Q: What does DFT-PBEsol give for tetragonal CuNaSe (100) [P4/nmm, No. 129] (4.0 Å thick layer)?
A: The ionization potential (IP) is 2.72 eV.

Task: estimate the HSE06@PBE result for a sheet of TlGeF3 [P21/m] (2 layers).
Answer: ionization potential (IP) 6.62 eV

Q: What does PBE+D3 give for rhombohedral indium oxide (0001) (7.4 Å thick layer)?
A: The ionization potential (IP) is 6.59 eV.
As measured, In2O3 (Ia-3) has an ionisation energy of 8.15 eV.

Q: What does DFT-PBEsol give for a sheet of SnPtSe2S2?
A: The ionization potential (IP) is 5.44 eV.

Task: estimate the PBEsol+D3 result for a sheet of CdBrI (under -0.8% of biaxial strain in its plane) (remark: doubtful).
Answer: ionization potential (IP) 6.48 eV

Task: estimate the PBE+D3(BJ) result for a 2D slab of trigonal indium sulfide [P-3m1, No. 164] (2-layer stack).
Answer: ionization potential (IP) 6.75 eV

Q: What does PBEsol+D3(BJ) give for the (001) surface of GeSiO4 [P21] (14.3 Å film)?
A: The ionization potential (IP) is 7.92 eV.

Q: What does BLYP give for a (0001)-oriented film of AlGaO3 (approximately 9 Å thick)?
A: The ionization potential (IP) is 6.41 eV.